Computed values

Ru-Co-Ni compound Ru<sub>2</sub>Co<sub>3</sub>Ni<sub>2</sub> (No. 160), (11-20) face, film thickness 6.4 Å by DFT-PBEsol => surface energy σ 2.77 J/m2
Cu-Al compound CuAl<sub>8</sub>, (100) surface slab, approx. thickness: 8 Å, orientation: {110} (parent cubic basis), substitution: Ti for outermost Al by hybrid DFT (HSE06) => electronic density of states near the Fermi level (within about 0.2 eV) 0.463 states/eV per atom
CuC<sub>2</sub>NH<sub>2</sub>Br, Te<sub>Br</sub> center in a sheet, 25% Te substitution by DFT (r2SCAN) (remark: doubtful) => workfunction 4.36 eV
Cr2GaC (R3m), (11-20) surface, 5.6 Å film by DFT-PBEsol => workfunction 4.21 eV
Ti-Co-Ni compound Ti<sub>3</sub>CoNi<sub>2</sub> (No. 71) by vdW-DF2 => electronic density of states near the Fermi level (within about 0.4 eV) 1.038 states/eV per atom
Cd3Zn2S2Se3 (Cm), I substituting for Se (next to 1 Cd and 3 Zn), 1 in 9 by DFT (r2SCAN) => unit-cell parameter a 7.224 Å, cell length b 4.165 Å, unit-cell edge length c 17.34 Å, average distance from the dopant site to its 4 nearest neighbors 2.927 Å, ΔV/V (per-atom volumes) 3.581 %
lanthanum platinum arsenide (LaPtAs) (No. 194), neutral V<sub>La</sub> center, vs. pure elements, 24 atoms/cell by OFR2 (remark: doubtful: it includes the strain energy of another functional's geometry) => defect formation energy 5.05 eV
InB3P2As2 (Amm2), Cd substituting for In, 25% Cd by DFT (r2SCAN) => unit-cell parameter a 3.448 Å, cell length b 7.209 Å, unit-cell edge length c 10.34 Å, average distance from the dopant site to its 4 nearest neighbors 2.396 Å, ΔV/V (per-atom volumes) -0.711 %
palladium nickel germanide (PdNiGe) (No. 129) by BEEF-vdW => electronic density of states near the Fermi level (within about 0.4 eV) 0.228 states/eV per atom
calcium nickel aluminum silicide (Ca<sub>3</sub>NiAl<sub>3</sub>Si<sub>2</sub>) (No. 189) by PET-OMat-S (machine-learned potential) => min. optical phonon freq. at Γ (imag. as negative) 153.3 cm^-1
magnesium hafnium titanium nitride (Mg<sub>3</sub>Hf<sub>2</sub>TiN<sub>6</sub>) (No. 12), neutral Mg<sub>Hf</sub> center, vs. pure elements, 36 atoms/cell by DFT-PBEsol => defect formation energy 4.82 eV
Ruddlesden-Popper Rb<sub>3</sub>Cd<sub>2</sub>Cl<sub>7</sub>, (100) face, film thickness 7.8 Å by DFT-PBEsol => computed minimum direct energy gap 3.122 eV